Computed values

amorphous In-Ga oxide (In:Ga = 1:1), In atom (neighbours O at 2.05, 2.15, 2.17, 2.21 and 2.21 Å; nearest metal Ga at 2.96 Å; 4.2 Å from the defect) at an O vacancy (charge +1; the missing O was bonded to 2 In and 1 Ga; nearest metals In at 2.0 Å, In at 3.0 Å, Ga at 3.1 Å, Ga at 3.2 Å and Ga at 3.3 Å)
functional: r2SCAN meta-GGA
remark: not checked against measurements; a learned potential made the glass; this method's Ga and In couplings were 30 to 70% too small in two measured radicals; the isotropic part lacks core polarization; this form is never the stable one in HSE06
isotropic hyperfine constant A_iso of ¹¹⁵In: 66.5 MHz
smallest-magnitude principal value of the ¹¹⁵In hyperfine tensor: 65.0 MHz
¹¹⁵In A-tensor principal value (middle by absolute value): 65.1 MHz
¹¹⁵In hyperfine interaction along the principal axis of strongest coupling: 69.5 MHz

B-substituted wurtzite Al0.75Sc0.25N (2.08% cation-site substitution), stress-free, one quasi-random Al35Sc12BN48 cell, single domain
functional: r²SCAN+rVV10
remark: not checked against measurements
stress-form piezoelectric constant (e33): 2.28 C m⁻²
stress-form piezoelectric constant (e31): -0.71 C m⁻²
stress-form piezoelectric constant (e15): -0.23 C m⁻²
effective piezoelectric stress coefficient e31,f of a clamped film: -1.92 C m⁻²